DFT results

[r²SCAN+rVV10] H-terminated Si(100)-(2×1), one H per dimer atom, etch step H(g) → H (on the site's own Si), with the surface's Ge-Si (the named bond) parted (the first reaction of H• near the Si-Ge back bond of (*Ge)(*Si)(*SiH)SiH; Ge in place of one of the site's Si neighbours), 1.18 nm² cell (remark: this method missed its lab check on barriers; another bond may react more easily; no saddle was found; semilocal DFT tends to lower or remove radicals' barriers): activation barrier (from the start of the path) = 0.00 eV
[BEEF-vdW on rescaled rev-vdW-DF2 geometries] Ni-terminated δ-Ni2Si(100) with Sb substituted for one Si atom 0.6 Å below the surface, axes b < a < c, Sb relaxes off the site (remark: the same calculation in rev-vdW-DF2 missed its lab check on pure metals; the clean slab may be magnetic): substitution energy (Sb taken from gaseous SbH3 minus 3/2 H2, Si returned to solid Si) = -1.42 eV
[PBE0-D3(BJ)/SMD//B3LYP-D4 with no outer waters] reaction of [Co(NH3)4(H2O)2]²⁺ with NH3 in water to give [Co(NH3)5(H2O)]²⁺ and H2O (remark: the same calculation in ωB97M-V/SMD missed its lab check; the method's mean absolute error on like measurements is 8.8 log units): log10 of the binding constant at 25 °C = 3.4
[r²SCAN+rVV10] EtNH2 adsorbed on amorphous HfO2 with 6.7 OH per nm², coverage 0.84 per nm², intact (remark: one small patch, and a learned potential made the glass): net Bader charge on the adsorbate = 0.05 e, vacuum level shift on adsorption = -0.36 eV
[ωB97M-V//ωB97X-D3(BJ)] gas-phase dissociation BMe(NH3)⁺ → BMe⁺ + NH3 (remark: not checked against measurements): dissociation energy at 0 K = 3.21 eV
[r²SCAN+rVV10] Au_3 cluster on the clean MgO(100) surface, unreacted with the surface (remark: this method missed its lab check; the program warned about an electronic state; the flat form isn't level): energy of the heaped or upright form less the flat-lying form = -0.27 eV
[harmonic transition-state theory on rev-vdW-DF2] the reaction AlH3(N(CH3)3)* → AlH3* + N(CH3)3* on W(110) (remark: this method missed its lab check on barriers; the barrier may be too low, as DFT didn't follow the whole path; it probably has a faster way to split): log10 of the forward rate constant in s⁻¹ (200 °C) = -1.2, log10 of the forward rate constant in s⁻¹ (300 °C) = 1.3, log10 of the forward rate constant in s⁻¹ (400 °C) = 3.1, log10 of the backward rate constant in s⁻¹ (300 °C, per site at unit coverages) = 4.8, log10 of the reaction probability per collision from the gas (300 °C) = 0.0
[scalar-relativistic CCSD(T)] an isolated pair of neutral Mn and Hf atoms, lowest electronic state found, spin-unrestricted (remark: unlike r2SCAN's): net number of unpaired spins (0.4 Å apart) = 1
[r2SCAN] InGaZnO4 in a low-density amorphous state at 4.75 g/cm³, O atom (bonded to 1 In, 1 Ga and 1 Zn; 3.16 Å from the defect) at an O vacancy holding one H (charge +1; as H on metal; the missing O was bonded to 1 In and 2 Ga; nearest metals In at 2.0 Å, Ga at 2.7 Å, Ga at 2.9 Å, Zn at 3.2 Å and Zn at 3.3 Å) (remark: not checked against measurements; a learned potential made the glass; includes a lasting rearrangement of the glass; without the cell's charged background, about 0.2 eV higher per unit of positive charge; with the core hole its sign may differ): initial-state O 1s binding-energy shift (relative to its element's mean in the defect-free film) = -0.31 eV, initial-state O 1s binding-energy shift (relative to the same atom without the defect) = -0.02 eV
[r²SCAN+rVV10] P21/c ZrO2 co-doped with 3.12% La and 3.12% Al on the cation sublattice, charge-compensated by vacancies on 1.56% of O sites, stress-free, one quasi-random Zr30LaAlO63 cell: mean Bader charge of La = 2.13 e, mean Bader charge of Zr = 2.68 e, mean Bader charge of Al = 2.60 e, mean Bader charge of O = -1.35 e
[rev-vdW-DF2] SiCl adlayer on Si-terminated C54-TiSi2(111), 1.36 nm² cell: work function (0.7 per nm²) = 4.80 eV, mean Bader charge per adsorbate (0.7 per nm²) = -0.38 e, work function (7.3 per nm²) = 5.53 eV, mean Bader charge per adsorbate (7.3 per nm²) = -0.19 e
[harmonic transition-state theory on r²SCAN+rVV10//rev-vdW-DF2] N,N'-dimethylacetamidinate transfer from adsorbed Al(CH3CH(CH2)CH3)(Me-amd) to the Al/Ni-terminated NiAl(110) surface leaving adsorbed Al(CH3CH(CH2)CH3), Me-amd: N,N'-dimethylacetamidinate (remark: the same calculation in rev-vdW-DF2 missed its lab check on barriers; the saddle has no imaginary mode on a rigid slab): log10 of the forward rate constant in s⁻¹ (200 °C) = 5.8, log10 of the forward rate constant in s⁻¹ (300 °C) = 6.8, log10 of the forward rate constant in s⁻¹ (400 °C) = 7.5, log10 of the backward rate constant in s⁻¹ (300 °C, per site at unit coverages) = 10.7
[ωB97M(2)//PBE0-D3(BJ)] gas-phase reaction Al(CH3CH(CH2)CH3)2(acac) → Al(CH3C(O)CHC(CH2)O)(CH3CH(CH2)CH3) + CH3CH(CH3)CH3, acac: acetylacetonate (remark: the same calculation in ωB97M-V missed its lab check on main-group barriers): activation enthalpy at 298 K (one step) = 225.1 kJ/mol
[RPBE//rev-vdW-DF2] the reaction Ru(C6H6)(chd)* → Ru(cyclo[CH2CHCHCHCHCH])(C6H6)* + H* on Ru(0001) precovered with 3.8 NH per nm², 1.59 nm² cell, chd: 1,3-cyclohexadiene: energy of the transition state less that on the clean surface, both relative to the gas = 0.47 eV
[r²SCAN with HSE06 band edges] sinoite (disilicon dinitride oxide), Ti_Si (remark: less sure for a partly filled d or f shell; a charge may not be stable; the host's gap may be too narrow; this method missed its lab check): transition level above valence band (-1/-2) = 6.22 eV, transition level below conduction band (-1/-2) = 0.40 eV
[rev-vdW-DF2] bare Cu(100), ordered monolayer of the phosphonic acid C12H11O3P (R-PO(OH)2 → RPO3H* + ½ H2, R = biphenyl-4-yl), 3.94 molecules per nm², 2 per cell (remark: this kind of calculation missed its lab check): monolayer thickness (from the uncoated surface's top atom to the molecules', not counting H) = 10.9 Å
[CCSD(T)//ωB97X-D3(BJ)] gas-phase dissociative electron attachment e⁻ + RhMe(CO)2 → Rh(CO)2 + CH3⁻ (remark: not checked against measurements): thermochemical threshold energy at 0 K = 2.30 eV
[r2SCAN] (31-44) twin boundary in hcp hafnium (remark: not checked against measurements; may depend on the cell's size): work of separation = 3.18 J/m²
[r²SCAN with semicore states] amorphous In2O3, O atom (bonded to 3 In at 2.05 to 2.16 Å), defect-free, quenched sample 3 (remark: such values missed their lab check; a learned potential made the glass): quadrupole coupling C_Q of ¹⁷O = 5.59 MHz
[HSE06-D3(BJ)//r²SCAN+rVV10] NH2/NH3-terminated AlN(0001), with NH2 on 3/4 and NH3 on 1/4 of the topmost Al atoms, tricarbonyl(trimethylenemethane)ruthenium adsorbed, 1.00 nm² cell (remark: not checked against measurements; the polar slab has an unscreened field): molecular adsorption energy (negative if bound) = -0.54 eV
[LDA] rutile TiO2 with 1 Zr for Ti in 8 formula units, (110) film at +2% biaxial strain, space group Cm, the ideal rutile cell's axes a ≤ b (remark: not checked against measurements; for one orientation of the dopants; its symmetry isn't settled): lattice constant a = 4.611 Å, lattice constant b = 4.611 Å, lattice constant c = 3.019 Å, volume per formula unit = 32.07 Å³, largest deviation of a cell angle from 90° = 2.3 degrees
[ωB97M-V/SMD//B3LYP-D4] second intermediate in the aqueous cleavage of the Hf-N bond of Hf(NH2)3-NHHf(NH2)3 (a cluster model of a nitrogen-rich nitride of Hf) by H3PO4, 3 further explicit waters, etchant at 1 mol/L, a path on which the metal first binds the new group; at this point: with the bond whole and a new group other than water on the metal: Hf-N Wiberg bond order (bond to the leaving group) = 0.49, intrinsic atomic orbital charge on the central Hf = 1.54 e, intrinsic atomic orbital charge on the leaving N = -0.94 e
[scalar-relativistic r²SCAN] isolated system of one neutral niobium atom and one neutral cesium atom, lowest electronic state found, relative to the separate atoms (remark: not checked against measurements): interaction energy (1.4 Å apart) = 59.60 eV, interaction energy (1.5 Å apart) = 40.21 eV, interaction energy (1.6 Å apart) = 27.11 eV, interaction energy (1.8 Å apart) = 12.06 eV, interaction energy (2 Å apart) = 5.060 eV, interaction energy (2.2 Å apart) = 1.793 eV
[rev-vdW-DF2] bond scission in CH3NCH2* yielding CH3NCH* + H* on Si-terminated TiSi(210) (axes chosen so that b < c < a): C-H distance in the transition state (breaking bond) = 1.62 Å, magnitude of the transition state's imaginary frequency (rigid slab) = 1049 cm-1, net Bader charge on the adsorbate in the transition state = -1.37 e, zero-point correction to the forward barrier = -0.14 eV
[HSE06] Pt(111)/amorphous ZrO2/Pt(111) MIM structure, interface 1 (remark: one small model of the interface; run without spin; this method failed its lab check): electron barrier from the Fermi level to the oxide's CBM = 2.93 eV
[LAK on r²SCAN geometries] non-crystalline In–Ga–Zn oxide with [In]:[Ga]:[Zn] = 5:1:6, O atom (of a hydroxyl; neighbours In at 2.16 Å (which has 6 O), Zn at 2.16 Å (5 O), Zn at 2.18 Å (5 O); H at 0.966 Å; 0.97 Å from the defect) at interstitial H (charge +1; as a hydroxyl; nearest metals Zn at 2.6 Å, Zn at 2.6 Å, In at 2.6 Å, Zn at 2.8 Å and Zn at 2.8 Å) (remark: such values missed their lab check; a learned potential made the glass; includes a lasting rearrangement of the glass): quadrupole coupling C_Q of ¹⁷O = -7.37 MHz, field-gradient asymmetry η = 0.55
[harmonic transition-state theory on r²SCAN+rVV10//rev-vdW-DF2] reaction Co(EtCp)* → Co* + (EtCp)* on Al/Co-terminated CoAl(110) (remark: the same calculation in rev-vdW-DF2 missed its lab check on barriers; the energy of spin polarization is rev-vdW-DF2's; may be too high, as its change with spin is borrowed; DFT didn't follow the whole path; the slab's lower magnetic state isn't used): log10 of the forward rate constant in s⁻¹ (200 °C) = -3.8, log10 of the forward rate constant in s⁻¹ (300 °C) = -1.0, log10 of the forward rate constant in s⁻¹ (400 °C) = 1.0
[r²SCAN+rVV10] α-quartz SiO2(0001) with 9.7 F per nm², surface F atom (bonded to Si; level with the surface's top heavy atom; one of 7 alike): bond length F-Si = 1.56 Å
[PBEsol (partly with r²SCAN force constants) + T-matrix and Boltzmann transport] β-Ga2O3 [C2/m], vacancy on Ga's site, octahedral Ga site, charge -3, no free-carrier scattering, 1e20 defects/cm³, averaged over directions (remark: the same calculation in r2SCAN missed its lab check on dopants that give free carriers; the defect's scattering is probably a little low; probably a little high, from the phonon mesh; a lower structure may have been missed; this charge state may not be the stable one): reduction of the lattice thermal conductivity at 300 K = 26 %, added thermal resistivity at 300 K = 21 m K/kW
[DLPNO-CCSD(T)/CBS//B3LYP-D4 plus ωB97M-V/SMD solvation] Si–Si bond rupture in aqueous medium with HF as the etching species (silicon represented by the cluster Si(OH)3–SiH3), 2 further explicit waters, etchant at 1 mol/L, associative path (remark: this method missed its lab check; the change with temperature is unreliable): log10 of the Eyring rate per bond in s⁻¹ (80 °C, 1 mol/L of etchant) = -2.7
[r²SCAN+rVV10//rev-vdW-DF2] reaction MoOF4(g) + 3 CH3CH2OH(g) → Mo(s) + 3 CH3CHO(g) + H2O(g) + 4 HF(g) (remark: this method missed its lab check, putting depositions too far uphill): electronic reaction energy = 4.33 eV, reaction free energy with each gas at 1 bar (200 °C) = 1.19 eV, reaction free energy with each gas at 1 bar (300 °C) = 0.61 eV, reaction free energy with each gas at 1 bar (400 °C) = 0.03 eV
[scalar-relativistic MP2] an isolated pair of neutral Co and Sr atoms, lowest electronic state found, relative to the separate atoms (remark: not checked against measurements; less sure, as one determinant describes the pair poorly): interaction energy (2 Å apart) = 0.370 eV